First-principles data

crystal	symmetry	system	theory	result
Ta3Cr3C2N4	P3m1	-	TPSS	mean density of states in a window of roughly ±0.4 eV centred on E_F 0.451 states/eV per atom; spin polarization near the Fermi level 29.61 %; maximum spin magnetic moment on a single atom 2.759 μB
trigonal ordered Hf0.6Ti0.4Se1.8Te0.2	P3m1	P = 1.5 GPa	rev-vdW-DF2	relative change in volume ΔV/V_0 -4.350 %
cubic CoCu	Pm-3m	-	DFT (LDA)	mean density of states in a window of roughly ±0.2 eV centred on E_F 0.802 states/eV per atom; average v_F 3.299 10⁵ m/s; spin polarization near the Fermi level -74.29 %; maximum spin magnetic moment on a single atom 1.340 μB
rhombohedral Cd2BiSbO6	R-3	-	MACE-MPA-0 (machine-learned potential)	B_0 116 GPa
trigonal In2TiF6	P-3m1	+2.4% [1-100] uniaxial strain, lateral dimensions fixed	hybrid DFT (HSE06)	calculated lowest direct band-gap energy E_dir 3.673 eV; energy difference ΔE with respect to the unstrained lattice -0.437 meV per atom; uniaxial tensile stress (negative in compression) 0.111 GPa
orthorhombic Mg2BeS2Te	Cmc21	-	CAM-B3LYP	calculated band gap 6.77 eV
monoclinic Y4AuAsSe2	P2/m	uniaxial [010] strain of -0.8%	DFT (r2SCAN)	lattice parameter a 7.149 Å; b 4.024 Å; cell parameter along the c axis 7.233 Å; mass density 6.609 g/cm³; mean nearest-neighbor separation 2.894 Å; minimum first-shell coordination distance d_min of Au 2.893 Å
CsCaSbCl6	P312	+0.5% biaxial strain in the (0001) plane	hybrid DFT (HSE06)	(0001) out-of-plane strain -0.689 %